At the RPBE on r²SCAN geometries level, substitutional B on the N site at the coherent (111) twin boundary with the mirror plane on the cation layer in titanium nitride (TiN) (Fm-3m, #225) (remark: not checked against measurements; the reference site may not be converged) shows a segregation energy (on the site nearest the fault plane, negative if bound) of -0.002 eV and a segregation energy (on the lowest site near the fault, negative if bound) of -0.027 eV. At the RPBE on r²SCAN geometries level, As on Nb's site at the top of the slip by 1/2[1-11] on (110) in Nb (Im-3m) (remark: not checked against measurements) shows a segregation energy (on the site nearest the fault plane, negative if bound) of -0.285 eV. According to RPBE on r²SCAN geometries, Pd replacing Au at the peak of the γ-surface path for a 1/6[11-2] displacement on (111) in gold (Au) (Fm-3m, #225) (remark: not checked against measurements) has a segregation energy (on the site nearest the fault plane, negative if bound) of 0.062 eV and a segregation energy (on the lowest site near the fault, negative if bound) of 0.003 eV. At the PBEsol on rescaled r²SCAN geometries (VASP) level, palladium replacing ruthenium at the intrinsic stacking fault on the (111) plane in ruthenium (Ru) (Fm-3m, #225) (remark: not checked against measurements) shows a segregation energy (on the site nearest the fault plane, negative if bound) of 0.419 eV and a segregation energy (on the lowest site near the fault, negative if bound) of -0.048 eV. According to r²SCAN, Si on N's site at the intrinsic stacking fault on (111) in GaN (F-43m) (charge -1) (remark: not checked against measurements) has a segregation energy (on the site nearest the fault plane, negative if bound, from the side of the polar fault on which the guest's energy is lower) of 0.213 eV and a segregation energy (on the lowest site near the fault, negative if bound, from the side of the polar fault on which the guest's energy is lower) of 0.060 eV. At the PBEsol on r²SCAN geometries level, Ge substituting for Ru at the (110) antiphase boundary in ruthenium aluminide (RuAl) (Pm-3m, #221) (R = 1/2[1-11], after in-plane sliding away from the ideal structure) (remark: not checked against measurements; the reference site may not be converged) shows a segregation energy (on the site nearest the fault plane, negative if bound) of -0.076 eV. According to PBEsol on r²SCAN geometries, Hg substituting for Zn at the (111) coherent twin boundary in zinc selenide (ZnSe) (F-43m, #216) (rotational twin, charge state 0) (remark: not checked against measurements) has a segregation energy (on the site nearest the fault plane, negative if bound) of -0.013 eV. According to RPBE on rescaled r²SCAN geometries (VASP), Pd substituting for Al at the (111) antiphase boundary in scandium trialuminide (Al3Sc) (Pm-3m, #221) (one half-crystal displaced by 1/2[1-10] relative to the other) (remark: not checked against measurements) has a segregation energy (on the site nearest the fault plane, negative if bound) of 0.243 eV and a segregation energy (on the lowest site near the fault, negative if bound) of 0.115 eV.